{"formula": "CaF2-type cobalt disilicide", "case": "Cu_Co, substitution level 1/8", "xc": "PBE", "unit cell dimension a [angstrom]": 5.394, "⟨d⟩ from the doped site to its 8 NNs [angstrom]": 2.410, "relative variation of the volume per atom [%]": 1.236}
{"formula": "In₂GaAlN₄", "sg": "No. 6", "xc": "PBE", "unit cell dimension a [angstrom]": 5.529, "lattice parameter b [angstrom]": 3.367, "cell parameter along the c axis [angstrom]": 5.833, "density ρ [g/cc]": 5.846, "mean nearest-neighbour (NN) spacing [angstrom]": 1.982, "angle β between the conventional lattice vectors a and c [°]": 90.04}